Simulation summary

Task: estimate the r2SCAN meta-GGA result for BaSrB2O5 (P-1).
Answer: volume per atom 15 Å³/atom

Q: What does r2SCAN meta-GGA give for orthorhombic LiBrO₃ (Pnma)?
A: The volume per atom is 12 Å³/atom.

Q: What does r2SCAN meta-GGA give for Ca2PbS3 (P-3m1)?
A: The bulk modulus K is 60 GPa.

Task: estimate the r²SCAN+U result for TlCo2Cl6 (P-31m).
Answer: largest atom-resolved magnetic moment 2.66 Bohr magnetons, volume magnetization μ0M 0.29 T, magnitude of the spin polarisation P at the Fermi energy 8 % and lowest energy among non-FM spin configurations, referenced to FM 9 meV per magnetic atom

Task: estimate the r2SCAN meta-GGA result for rhombohedral TiFeCo₄Ge₂ (R-3m).
Answer: volume per atom 12 Å³/atom

Q: What does r2SCAN meta-GGA give for Hg3S2 (P3221)?
A: The high-frequency dielectric constant ε∞ (r2SCAN) is 9.77.

Q: What does r2SCAN meta-GGA give for NaSrCdBi (F-43m)?
A: The elastic shear modulus is 15.1 GPa and the elastic modulus is 38 GPa.

Task: estimate the DFT (PBE) result for Ru3O5F (Cmmm).
Answer: bulk modulus K 228 GPa